Calculated properties

Ba2ZnAs2(010) covered by Mg2Si(110) was studied in r2SCAN+rVV10, where its work of separation equals 0.659 J/m², its shortest distance across equals 2.80 Å and its interface dipole equals 1.74 eV.
InGaAs2(100) [zincblende (110)] covered by ZnTe(110) was studied in r2SCAN+rVV10, where its work of separation equals 1.18 J/m², its shortest distance across equals 2.40 Å and its interface dipole equals -0.103 eV.
Ni3S2(10-11) covered by TiAlN2(110) [rock salt (100)], coincidence cell 2 was studied in r2SCAN+rVV10, where its work of separation equals 1.62 J/m², its shortest distance across equals 2.07 Å and its contact potential equals -2.38 eV.
Within r2SCAN+rVV10, F-43m SiC(110) on F-43m TmNiSb(110) is found to have a work of separation of 2.67 J/m², a shortest distance across of 2.03 Å and an interface dipole of 1.27 eV.
Within r2SCAN+rVV10, Be(0001) covered by Mo(110) is found to have a work of separation of 4.62 J/m², a shortest distance across of 2.27 Å and a contact potential of -0.767 eV.
Within r2SCAN+rVV10, Ca4P2O(001) covered by KCl(100), coincidence cell 2 is found to have a work of separation of 0.564 J/m², a shortest distance across of 2.77 Å and an interface dipole of -0.991 eV.
Within r2SCAN+rVV10, ZnF2(101) covered by Pt(111) (remark: this method failed a lab check: work of separation) is found to have a work of separation of 0.803 J/m².
Within r2SCAN+rVV10, P63/mmc K3Sb(0001) on Fm-3m RbH(100) is found to have a work of separation of 0.212 J/m², a shortest distance across of 2.69 Å and an interface dipole of 0.512 eV.
SrSnO3(001) covered by BaMgF4(010) was studied in r2SCAN+rVV10, where its work of separation equals 1.01 J/m², its shortest distance across equals 2.43 Å and its interface dipole equals 0.148 eV.
NbC(100) covered by cubic NbN(100) was studied in r2SCAN+rVV10, where its work of separation equals 3.39 J/m², its shortest distance across equals 2.18 Å and its contact potential equals -0.472 eV.
tetragonal BaTiO3(100) covered by Al(100) was studied in r2SCAN+rVV10 (remark: this method failed a lab check: work of separation), where its work of separation equals 1.84 J/m².
hexagonal GaN(10-10) covered by ZnSiN2(100) was studied in r2SCAN+rVV10, where its work of separation equals 4.01 J/m², its shortest distance across equals 1.78 Å and its interface dipole equals 0.0704 eV.